DFT results

We ran r2SCAN meta-GGA on NbNiGa (F-43m) and found that its C11 is 290 GPa, its C12 is 112 GPa and its C44 is 95.6 GPa.

When CaCr<sub>2</sub>F<sub>12</sub> (#2) is calculated with r2SCAN+U+rVV10, the valence-band hole effective mass at an angle of 20° to the reciprocal axis a* is 13 m0 and the m*<sub>h</sub> (21° off [1−1−1]) is 34 m0.